ωB97M-V/SMD//B3LYP-D4 with no outer waters gives the [Mn(C6H5O7)(OH)(H2O)4]²⁻ dianion in the aqueous phase (distorted octahedral, sextet, ligand bound by 1 carboxyl O, protonated at alcohol O; ligand, in any protonation state: citrate) an IAO charge on Mn of 1.43 e, an IAO group charge of cit of -2.60 e, a mean net charge per inner-sphere water molecule in the intrinsic atomic orbital basis of -0.02 e, an IAO charge on the hydroxide ligand of -0.75 e, an IAO charge on the most positive H of 0.418 e and a Mn spin population of 4.79.